DFT results

We ran DFT-r2SCAN on Pb2IrO6 (Pnnm) and found that its formation enthalpy is -0.96 eV/atom.

We ran DFT-r2SCAN on TiTa3Nb3 (P21/m) and found that its formation enthalpy is 0.02 eV/atom.